Within HSE06, RbCaVI6 (space group P312) is found to have a largest atomic spin magnetic moment of 2.091 μ_B.
Within MACE-MPA-0 (machine-learned potential), a neutral O interstitial in In2AlP2As (space group Cm) (36-atom cell, from the pure elements) is found to have an energy of formation of -2.36 eV.
Rb3AuI2 (space group I4/mmm) was studied in r2SCAN+D4, where its heat of formation equals -1.31 eV atom⁻¹.
The (110) face of Cr3Pd2 (space group I4/mmm) (5.9 Å thick) was studied in MS-B86bl (remark: doubtful), where its magnetic moment per atom equals 1.44 μB per atom.
A (001)-oriented slab of Ti5WRu6 (film thickness ~13 Å, {110}-oriented with respect to the parent cubic axes, Ir in place of the outermost Ru) was studied in HSE06, where its calculated band gap equals 0.00 eV.
The (010) face of SrLaO4 (space group Cm) (4.1 Å thick) was studied in HSE06, where its average DOS within approximately ±0.2 eV of the Fermi level equals 0.621 states/eV per atom.
Within DD-r2SCANH, a neutral I-on-Bi antisite in YBiO2I2 (space group P4mm) (periodic cell with 24 atoms) is found to have a calculated width of the largest electronic gap close to E_F of 1.977 eV and a calculated energy gap between occupied and unoccupied states of 1.862 eV.
A neutral Sn-site vacancy in strontium orthostannate (space group Pbam) (periodic cell with 28 atoms) was studied in r2SCAN, where its average outward relaxation of the first-neighbor shell around the defect equals 0.375 Å and its maximum change in position of a host atom equals 0.469 Å.
Within r2SCAN, Hf2Ta5NbC8 (space group R3m) is found to have a heat of formation of -0.86 eV atom⁻¹.
V substituting for Ti in TiCu2 (space group Fd-3m) (1 in 8) was studied in r2SCAN, where its unit-cell edge length a equals 6.848 Å, its average of the 16 shortest interatomic distances from the doping site equals 2.859 Å and its change in average atomic volume equals -0.821 %.
Within r2SCAN, a neutral Cl interstitial in Sn2F3Cl (space group P213) (periodic cell with 24 atoms) is found to have a total spin moment per cell of 1 μ_B and a largest atomic spin magnetic moment of 0.238 μ_B.
Within HSE06, Ba2LaRuS6 (space group Fm-3m) (remark: not the ground state) is found to have a calculated band gap of 0.00 eV.